Simulation summary

When intermetallic Nb2AuSn in P4/mmm is calculated with r2SCAN (remark: metallic, and in good metals electrons carry most of the heat), the Pugh's ratio B/G is 3.51, the v_l is 4.55 km s⁻¹, the speed of sound (transverse waves) is 2.07 km s⁻¹, the mean sound speed is 2.33 km s⁻¹, the Debye temperature is 263 K and the minimum phonon thermal conductivity is 0.69 W/mK.

When Y5BiP4 in R-3m is calculated with r2SCAN (remark: metallic, and in good metals electrons carry most of the heat), the Pugh's ratio B/G is 1.57, the v_l is 5.39 km s⁻¹, the speed of sound (transverse waves) is 3.17 km s⁻¹, the mean sound speed is 3.51 km s⁻¹, the Debye temperature is 360 K and the minimum phonon thermal conductivity is 0.78 W/mK.

When Sc2SrSi3O10 in P2_1/m is calculated with r2SCAN, the Pugh's ratio B/G is 2.01, the v_l is 7.32 km s⁻¹, the speed of sound (transverse waves) is 4.00 km s⁻¹, the mean sound speed is 4.46 km s⁻¹, the Debye temperature is 579 K and the minimum phonon thermal conductivity is 1.6 W/mK.

When AgTaP4O13 in P2_12_12_1 is calculated with r2SCAN, the Pugh's ratio B/G is 1.29, the v_l is 4.29 km s⁻¹, the speed of sound (transverse waves) is 2.65 km s⁻¹, the mean sound speed is 2.92 km s⁻¹, the Debye temperature is 365 K and the minimum phonon thermal conductivity is 0.94 W/mK.

We ran r2SCAN on yttrium copper oxide (Y6Cu11O24) in P-1 and found that its Pugh's ratio B/G is 2.46, its v_l is 6.38 km s⁻¹, its speed of sound (transverse waves) is 3.27 km s⁻¹, its mean sound speed is 3.67 km s⁻¹, its Debye temperature is 490 K and its minimum phonon thermal conductivity is 1.4 W/mK.

When YHSe in P-6m2 is calculated with r2SCAN, the Pugh's ratio B/G is 1.30, the v_l is 5.61 km s⁻¹, the speed of sound (transverse waves) is 3.46 km s⁻¹, the mean sound speed is 3.81 km s⁻¹, the Debye temperature is 444 K and the minimum phonon thermal conductivity is 1.1 W/mK.

We ran r2SCAN on intermetallic LaPdCuAl in R3m (remark: metallic, and in good metals electrons carry most of the heat) and found that its Pugh's ratio B/G is 2.82, its v_l is 4.19 km s⁻¹, its speed of sound (transverse waves) is 2.06 km s⁻¹, its mean sound speed is 2.31 km s⁻¹, its Debye temperature is 251 K and its minimum phonon thermal conductivity is 0.61 W/mK.

When vanadium cobalt germanide (VCo4Ge2) in R-3m is calculated with r2SCAN (remark: metallic, and in good metals electrons carry most of the heat), the Pugh's ratio B/G is 2.32, the v_l is 5.64 km s⁻¹, the speed of sound (transverse waves) is 2.95 km s⁻¹, the mean sound speed is 3.30 km s⁻¹, the Debye temperature is 423 K and the minimum phonon thermal conductivity is 1.2 W/mK.

When CrZn7 in Fm-3m is calculated with r2SCAN (remark: metallic, and in good metals electrons carry most of the heat), the Pugh's ratio B/G is 2.11, the v_l is 4.45 km s⁻¹, the speed of sound (transverse waves) is 2.40 km s⁻¹, the mean sound speed is 2.68 km s⁻¹, the Debye temperature is 329 K and the minimum phonon thermal conductivity is 0.88 W/mK.

When intermetallic Mg2CuSn in P2_1/m is calculated with r2SCAN (remark: metallic, and in good metals electrons carry most of the heat), the Pugh's ratio B/G is 2.28, the v_l is 4.39 km s⁻¹, the speed of sound (transverse waves) is 2.31 km s⁻¹, the mean sound speed is 2.58 km s⁻¹, the Debye temperature is 285 K and the minimum phonon thermal conductivity is 0.69 W/mK.

We ran r2SCAN on Sr2Ti4O9F2 in C2/m and found that its Pugh's ratio B/G is 2.15, its v_l is 7.00 km s⁻¹, its speed of sound (transverse waves) is 3.75 km s⁻¹, its mean sound speed is 4.18 km s⁻¹, its Debye temperature is 540 K and its minimum phonon thermal conductivity is 1.5 W/mK.

We ran r2SCAN on YTiP in P4/nmm (remark: metallic, and in good metals electrons carry most of the heat) and found that its Pugh's ratio B/G is 1.50, its v_l is 6.38 km s⁻¹, its speed of sound (transverse waves) is 3.79 km s⁻¹, its mean sound speed is 4.20 km s⁻¹, its Debye temperature is 469 K and its minimum phonon thermal conductivity is 1.1 W/mK.

When C7H9ClN4O2 in P-1 is calculated with r²SCAN+rVV10, the Pugh's ratio B/G is 2.47, the v_l is 3.62 km s⁻¹, the speed of sound (transverse waves) is 1.86 km s⁻¹, the mean sound speed is 2.08 km s⁻¹, the Debye temperature is 294 K and the minimum phonon thermal conductivity is 0.92 W/mK.

When InZnIr2Co2Hf2 in P-4m2 is calculated with r2SCAN (remark: metallic, and in good metals electrons carry most of the heat), the Pugh's ratio B/G is 2.46, the v_l is 4.50 km s⁻¹, the speed of sound (transverse waves) is 2.31 km s⁻¹, the mean sound speed is 2.59 km s⁻¹, the Debye temperature is 309 K and the minimum phonon thermal conductivity is 0.82 W/mK.

We ran r²SCAN+U on MnFeO4B in Pnma and found that its Pugh's ratio B/G is 2.57, its v_l is 7.28 km s⁻¹, its speed of sound (transverse waves) is 3.69 km s⁻¹, its mean sound speed is 4.13 km s⁻¹, its Debye temperature is 568 K and its minimum phonon thermal conductivity is 1.7 W/mK.

We ran r2SCAN on niobium vanadium gallium carbide (NbV3Ga2C2) in P3m1 (remark: metallic, and in good metals electrons carry most of the heat) and found that its Pugh's ratio B/G is 1.51, its v_l is 7.17 km s⁻¹, its speed of sound (transverse waves) is 4.25 km s⁻¹, its mean sound speed is 4.71 km s⁻¹, its Debye temperature is 604 K and its minimum phonon thermal conductivity is 1.6 W/mK.

We ran r2SCAN on intermetallic Sr3Ga4Al7 in C2/m (remark: metallic, and in good metals electrons carry most of the heat) and found that its Pugh's ratio B/G is 1.47, its v_l is 5.15 km s⁻¹, its speed of sound (transverse waves) is 3.07 km s⁻¹, its mean sound speed is 3.40 km s⁻¹, its Debye temperature is 366 K and its minimum phonon thermal conductivity is 0.82 W/mK.

We ran r2SCAN on BaAgZnF6 in C2 and found that its Pugh's ratio B/G is 4.88, its v_l is 3.89 km s⁻¹, its speed of sound (transverse waves) is 1.56 km s⁻¹, its mean sound speed is 1.77 km s⁻¹, its Debye temperature is 206 K and its minimum phonon thermal conductivity is 0.60 W/mK.

We ran r2SCAN on lutetium scandium oxide (Lu15ScO24) in C2 and found that its Pugh's ratio B/G is 2.19, its v_l is 5.36 km s⁻¹, its speed of sound (transverse waves) is 2.86 km s⁻¹, its mean sound speed is 3.19 km s⁻¹, its Debye temperature is 396 K and its minimum phonon thermal conductivity is 1.1 W/mK.

We ran r²SCAN+U on silver cobalt ruthenium fluoride (AgCoRuF6) in P-31c and found that its Pugh's ratio B/G is 3.78, its v_l is 3.91 km s⁻¹, its speed of sound (transverse waves) is 1.73 km s⁻¹, its mean sound speed is 1.95 km s⁻¹, its Debye temperature is 239 K and its minimum phonon thermal conductivity is 0.70 W/mK.

We ran r2SCAN on W3MnB4 in Pmm2 (remark: metallic, and in good metals electrons carry most of the heat) and found that its Pugh's ratio B/G is 1.53, its v_l is 6.62 km s⁻¹, its speed of sound (transverse waves) is 3.91 km s⁻¹, its mean sound speed is 4.34 km s⁻¹, its Debye temperature is 600 K and its minimum phonon thermal conductivity is 1.7 W/mK.

We ran r2SCAN on barium tantalum vanadium oxide (BaTaVO6) in P3 and found that its Pugh's ratio B/G is 2.41, its v_l is 4.95 km s⁻¹, its speed of sound (transverse waves) is 2.56 km s⁻¹, its mean sound speed is 2.86 km s⁻¹, its Debye temperature is 347 K and its minimum phonon thermal conductivity is 0.93 W/mK.

We ran r²SCAN+U on Ca2Mn9O13 in P-1 (remark: metallic, and in good metals electrons carry most of the heat) and found that its Pugh's ratio B/G is 2.39, its v_l is 6.45 km s⁻¹, its speed of sound (transverse waves) is 3.34 km s⁻¹, its mean sound speed is 3.74 km s⁻¹, its Debye temperature is 498 K and its minimum phonon thermal conductivity is 1.5 W/mK.

When holmium chromium boride (HoCrB4) in Pbam is calculated with r2SCAN (remark: metallic, and in good metals electrons carry most of the heat), the Pugh's ratio B/G is 0.97, the v_l is 8.19 km s⁻¹, the speed of sound (transverse waves) is 5.40 km s⁻¹, the mean sound speed is 5.91 km s⁻¹, the Debye temperature is 825 K and the minimum phonon thermal conductivity is 2.3 W/mK.